First-principles data

| Crystal | Space group | System | Functional | Remark | Effective mass of electrons [m_0] | expt. |
|---|---|---|---|---|---|---|
| antifluorite magnesium germanide | - | 0.5 GPa | LDA | doubtful: the gap is so narrow that the bands may be inverted | 0.22 | Mg2Ge (Fm-3m) at ambient pressure: electron mass = 0.18 m_e |
| zinc-blende Si0.5Ge0.5 | F-43m | uniaxially strained by +2% along [111], zero transverse strain | GFN1-xTB (tight binding) | - | 0.31 | - |